DFT results

At the BEEF-vdW level, a neutral Mo vacancy (site 2 of 2) in VMo2TaS8 in Pmm2 (24-atom cell, from the pure elements) (remark: doubtful: it includes the strain energy of another functional's geometry) shows an E<sub>form</sub> of 4.59 eV.

According to rVV10, neutral v<sub>Se</sub> (site 3 of 3) in Ga<sub>2</sub>Se<sub>3</sub> in C2/m, monoclinic (30-atom simulation cell, Ga-rich chemical potentials) has an E<sub>form</sub> of 0.19 eV.

According to LDA, neutral Si<sub>i</sub> in CaZn<sub>4</sub>Si<sub>3</sub> in P4/mmm, tetragonal (32-atom cell, μ<sub>i</sub> = μ<sub>i</sub>(pure element)) (remark: doubtful: it includes the strain energy of another functional's geometry) has an E<sub>form</sub> of 1.61 eV.

At the r2SCAN+rVV10 level, neutral Mg<sub>Co</sub> (site 3 of 4) in Mg<sub>3</sub>HfCo<sub>8</sub> in P3m1, trigonal (36-atom cell, μ<sub>i</sub> = μ<sub>i</sub>(pure element)) (remark: doubtful: it includes the strain energy of another functional's geometry) shows an E<sub>form</sub> of 0.96 eV.

At the r2SCAN level, neutral v<sub>W</sub> in NbW in P4/nmm, tetragonal (32-atom simulation cell, W-rich chemical potentials) shows an E<sub>form</sub> of 3.83 eV.

At the optB86b-vdW level, a neutral Zr vacancy (site 3 of 4) in HfZr4NbN6 in P3m1 (36-atom cell, from the pure elements) (remark: doubtful: it includes the strain energy of another functional's geometry) shows an E<sub>form</sub> of 2.75 eV.

According to r2SCAN, neutral Ti<sub>Hf</sub> (site 1 of 3) in Hf<sub>5</sub>TiN<sub>6</sub> in P-6m2, hexagonal (48-atom cell, μ<sub>i</sub> = μ<sub>i</sub>(pure element)) (remark: doubtful) has an E<sub>form</sub> of 0.24 eV.

At the PBEsol level, neutral H<sub>i</sub> in Au<sub>5</sub>Ag in Amm2, orthorhombic (36-atom simulation cell, Ag-rich chemical potentials) shows an E<sub>form</sub> of 0.57 eV.

According to r2SCAN, neutral v<sub>Au</sub> (site 2 of 2) in Ba<sub>2</sub>Au<sub>3</sub>Cu in Fmmm, orthorhombic (36-atom cell, μ<sub>i</sub> = μ<sub>i</sub>(pure element)) has an E<sub>form</sub> of 1.33 eV.

According to PBEsol, neutral v<sub>Sb</sub> (site 2 of 2) in ordered Ca<sub>4</sub>Sb<sub>2.5</sub>P<sub>0.5</sub> in I-4, tetragonal (28-atom cell, μ<sub>i</sub> = μ<sub>i</sub>(pure element)) has an E<sub>form</sub> of 0.75 eV.

According to rVV10, neutral v<sub>Ca</sub> in CaI<sub>2</sub> in R-3m, rhombohedral (36-atom simulation cell, I-rich chemical potentials) has an E<sub>form</sub> of 0.71 eV.

According to r2SCAN+D4, a neutral P-on-N antisite (site 2 of 2) in Al6N2P3As in Cm (36-atom cell, from the pure elements) has an E<sub>form</sub> of 1.34 eV.

At the MACE-MPA-0 (machine-learned potential) level, neutral C<sub>i</sub> in HfZr<sub>12</sub>Zn<sub>3</sub> in P4/mmm, tetragonal (32-atom cell, μ<sub>i</sub> = μ<sub>i</sub>(pure element)) shows an E<sub>form</sub> of -1.35 eV.

According to MS-B86bl, neutral v<sub>Mg</sub> (site 1 of 2) in Mg<sub>3</sub>HfTi<sub>2</sub>N<sub>6</sub> in C2/m, monoclinic (48-atom cell, μ<sub>i</sub> = μ<sub>i</sub>(pure element)) (remark: doubtful: it includes the strain energy of another functional's geometry) has an E<sub>form</sub> of 5.24 eV.

At the r2SCAN+rVV10 level, neutral v<sub>P</sub> (site 1 of 5) in B<sub>6</sub>P<sub>5</sub>As in Cm, monoclinic (24-atom cell, μ<sub>i</sub> = μ<sub>i</sub>(pure element)) (remark: doubtful: it includes the strain energy of another functional's geometry) shows an E<sub>form</sub> of 4.90 eV.

At the HSE06 level, neutral v<sub>O</sub> (site 1 of 4) in ZnSnGe<sub>2</sub>O<sub>7</sub> in C2, monoclinic (33-atom cell, μ<sub>i</sub> = μ<sub>i</sub>(pure element)) shows an E<sub>form</sub> of 3.25 eV.

At the PET-OMAD-S (machine-learned potential) level, neutral Sn<sub>Te</sub> (7-fold site) in PdSnTe<sub>4</sub> in P2/m, monoclinic (24-atom cell, μ<sub>i</sub> = μ<sub>i</sub>(pure element)) shows an E<sub>form</sub> of -0.17 eV.

At the LDA level, a neutral S interstitial in Na5InS4 in P21/m (40-atom cell, from the pure elements) (remark: doubtful: it includes the strain energy of another functional's geometry) shows an E<sub>form</sub> of 0.24 eV.

According to BEEF-vdW, neutral v<sub>H</sub> in LiPdH in P4/mmm, tetragonal (48-atom cell, μ<sub>i</sub> = μ<sub>i</sub>(pure element)) (remark: doubtful: it includes the strain energy of another functional's geometry) has an E<sub>form</sub> of -0.13 eV.

According to r2SCAN+rVV10, a neutral H interstitial in WCr7 in R-3m (32-atom cell, Cr-rich) (remark: doubtful: it includes the strain energy of another functional's geometry) has an E<sub>form</sub> of -4.01 eV.

According to PBEsol+D3, neutral v<sub>In</sub> in InAl<sub>2</sub>BN<sub>4</sub> in P-42m, tetragonal (32-atom cell, μ<sub>i</sub> = μ<sub>i</sub>(pure element)) (remark: doubtful: it includes the strain energy of another functional's geometry) has an E<sub>form</sub> of 4.45 eV.

According to r2SCAN+D4, neutral v<sub>Ga</sub> (site 5 of 6) in InGa<sub>6</sub>As<sub>7</sub> in Cm, monoclinic (42-atom cell, μ<sub>i</sub> = μ<sub>i</sub>(pure element)) (remark: doubtful: it includes the strain energy of another functional's geometry) has an E<sub>form</sub> of 3.79 eV.

At the MACE-MPA-0 (machine-learned potential) level, neutral v<sub>Ni</sub> (site 3 of 4) in PtNi<sub>4</sub>CuAl<sub>6</sub> in P4mm, tetragonal (24-atom cell, μ<sub>i</sub> = μ<sub>i</sub>(pure element)) shows an E<sub>form</sub> of 0.90 eV.

At the PBEsol level, neutral Zn<sub>W</sub> (site 1 of 3) in ordered Mg<sub>0.25</sub>Zn<sub>0.75</sub>WO<sub>4</sub> in P2, monoclinic (24-atom cell, μ<sub>i</sub> = μ<sub>i</sub>(pure element)) shows an E<sub>form</sub> of 10.92 eV.